## a free-standing (-111) film of 6 cation layers cut from monoclinic (P21/c) ZrO2, with 2 H2O taken up on each face, doped with 2 Gd for Zr and 1 O vacancy per 44 Å² cell, dopants in the second cation layer
r²SCAN+rVV10 results
remark: not checked against measurements
mean effective coordination number of Gd: 7.0
mean bond length of Gd: 2.332 Å
mean Bader charge of Gd: 2.12 e
shortest distance from Gd to Gd: 3.69 Å
shortest distance from Gd to O vacancy: 3.47 Å
mean change in the bond vectors far from the dopants: 0.07 Å

## vacuum-separated HfO₂ (-111) slab containing 6 cation layers and constructed from the monoclinic structure (space group P21/c), 2 H₂O per face per 44 Å² cell, with 2 Gd substituting Hf and 1 O vacancy in the same cell, dopants in the first cation layer
r²SCAN+rVV10 results
remark: not checked against measurements
mean effective coordination number of Gd: 6.0
mean bond length of Gd: 2.286 Å
mean Bader charge of Gd: 2.11 e
shortest distance from Gd to Gd: 3.60 Å
shortest distance from Gd to O vacancy: 3.75 Å
mean change in the bond vectors far from the dopants: 0.00 Å